DFT results

| formula | symmetry | system | method | remark | result |
|---|---|---|---|---|---|
| bixbyite In2O3 | - | (H_i + N_O) complex, net spin 1 μB at charge +1 and 0 μB at charge 0, in a metastable form at charge +1 | DFT-HSE06 | one charge is never the lowest (negative U); such barriers missed their lab check, and real ones can be far lower | Eb,n (classical, CC diagram, q = +1 before capture) 0.14 eV; non-radiative electron-capture barrier by Marcus theory, starting from charge state +1 0.26 eV |
| GaN | - | (Mn_Ga + Ca_Ga) complex, net spin 3 μB at charge 0 and 4 μB at charge -1 | DFT-r2SCAN | such barriers missed their lab check, and real ones can be far lower | Eb,n (classical, CC diagram, q = 0 before capture) 0.09 eV; non-radiative electron-capture barrier by Marcus theory, starting from charge state 0 0.11 eV; ΔEb for h⁺ capture (Marcus), initial charge state -1 0.20 eV |
| wurtzite ZnO | P63mc | As on O's site, net spin 0 μB at charge +3 and 1 μB at charge +2 | DFT-HSE06 | it has rearranged away from the named sites; the same atoms are lower as another defect; a lower electronic state was found; one charge is never the lowest (negative U); one vibration describes it poorly; such barriers missed their lab check, and real ones can be far lower | classical hole-capture energy barrier from the crossing of the configuration-coordinate curves, initial charge +2 0.31 eV |
| corundum (Al2O3) | - | (V_O + La_Al) complex, net spin 0 μB at charge 0 and 1 μB at charge -1 | HISS | such barriers missed their lab check, and real ones can be far lower | Eb,n (classical, CC diagram, q = 0 before capture) 0.02 eV; non-radiative electron-capture barrier by Marcus theory, starting from charge state 0 0.03 eV |
| zircon (ZrSiO4) | - | V_Zr, net spin 1 μB at charge -3 and 0 μB at charge -4 | DD-r2SCAN | one charge is never the lowest (negative U); the carrier changes its orbital on the way; from an extrapolated curve; such barriers missed their lab check, and real ones can be far lower | classical hole-capture energy barrier from the crossing of the configuration-coordinate curves, initial charge -4 0.23 eV |
| β-Si3N4 | P63/m | B on Si's site next to C on Si's site, net spin 1 μB at charge -2 and 0 μB at charge -3 | DFT-r2SCAN | the pair isn't bound at some charges; one vibration describes it poorly; such barriers missed their lab check, and real ones can be far lower | Eb,n (classical, CC diagram, q = -2 before capture) 0.64 eV; non-radiative electron-capture barrier by Marcus theory, starting from charge state -2 0.22 eV; ΔEb for h⁺ capture (Marcus), initial charge state -3 0.50 eV |
| β-Ga2O3 | - | (V_Ga + N_O) complex, on the Ga site with 4 O neighbours at a mean 1.84 Å and the O site with 3 Ga neighbours at a mean 1.87 Å, net spin 1 μB at charge -1 and 0 μB at charge -2, in a metastable form at charge -1 | DFT-HSE06 | one charge is never the lowest (negative U); such barriers missed their lab check, and real ones can be far lower | Eb,n (classical, CC diagram, q = -1 before capture) 0.01 eV; non-radiative electron-capture barrier by Marcus theory, starting from charge state -1 0.02 eV |
| InGaZnO4 | P2/m | (V_Ga + Al_Zn) complex, with its cations ordered, net spin 1 μB at charge -1 and 0 μB at charge -2 | HISS | one charge is never the lowest (negative U); the same atoms are lower as another defect; such barriers missed their lab check, and real ones can be far lower | Eb,n (classical, CC diagram, q = -1 before capture) 0.05 eV; non-radiative electron-capture barrier by Marcus theory, starting from charge state -1 0.08 eV; ΔEb for h⁺ capture (Marcus), initial charge state -2 0.07 eV |
| Ge | - | (Al_Ge + Al_Ge) complex, net spin 0 μB at charge 0 and 1 μB at charge -1 | DFT-HSE06 | the pair isn't bound at some charges; one charge would lose its carrier to a band; such barriers missed their lab check, and real ones can be far lower | classical hole-capture energy barrier from the crossing of the configuration-coordinate curves, initial charge -1 0.02 eV |
| rutile GeO2 | P42/mnm | Mo on Ge's site, net spin 0 μB at charge +2 and 1 μB at charge +1 | DFT-r2SCAN | such barriers missed their lab check, and real ones can be far lower | Eb,n (classical, CC diagram, q = +2 before capture) 0.53 eV; non-radiative electron-capture barrier by Marcus theory, starting from charge state +2 0.75 eV; classical hole-capture energy barrier from the crossing of the configuration-coordinate curves, initial charge +1 0.18 eV; ΔEb for h⁺ capture (Marcus), initial charge state +1 0.18 eV |
| 4H-SiC | - | (Mg_Si + Mg_Si) complex, on the hexagonal site of Si and the quasi-cubic site of Si, net spin 5 μB at charge +1 and 4 μB at charge 0, in a metastable form at charge 0 | DFT-HSE06 | the spin is unsure; from an extrapolated curve; such barriers missed their lab check, and real ones can be far lower | classical hole-capture energy barrier from the crossing of the configuration-coordinate curves, initial charge 0 0.00 eV |
| monoclinic ZrO2 | P21/c | interstitial Zr, net spin 1 μB at charge +3 and 0 μB at charge +2 | HISS | such barriers missed their lab check, and real ones can be far lower | Eb,n (classical, CC diagram, q = +3 before capture) 0.45 eV; non-radiative electron-capture barrier by Marcus theory, starting from charge state +3 0.26 eV |
| diamond cubic Si | Fd-3m | Au on Si's site next to S on Si's site, net spin 2 μB at charge +1 and 1 μB at charge 0 | DFT-r2SCAN | the spin is unsure; the carrier changes its orbital on the way; from an extrapolated curve; such barriers missed their lab check, and real ones can be far lower | classical hole-capture energy barrier from the crossing of the configuration-coordinate curves, initial charge 0 0.06 eV |
| GaP | - | P_Ga, net spin 0 μB at charge +2 and 1 μB at charge +1 | DD-r2SCAN | such barriers missed their lab check, and real ones can be far lower | classical hole-capture energy barrier from the crossing of the configuration-coordinate curves, initial charge +1 0.15 eV; ΔEb for h⁺ capture (Marcus), initial charge state +1 0.22 eV |
| MgO | - | Os_Mg, net spin 3 μB at charge +3 and 2 μB at charge +2 | HISS | the carrier changes its orbital on the way; such barriers missed their lab check, and real ones can be far lower | classical hole-capture energy barrier from the crossing of the configuration-coordinate curves, initial charge +2 0.09 eV; ΔEb for h⁺ capture (Marcus), initial charge state +2 0.09 eV |
| baddeleyite-type HfO2 | - | (La_Hf + C_O) complex, on the O site with 3 Hf neighbours at a mean 2.08 Å, net spin 1 μB at charge +2 and 2 μB at charge +1, in a metastable form at charge +1 | DFT-r2SCAN | it has rearranged away from the named sites; one charge is never the lowest (negative U); a lower electronic state was found; from an extrapolated curve; such barriers missed their lab check, and real ones can be far lower | Eb,n (classical, CC diagram, q = +2 before capture) 0.05 eV |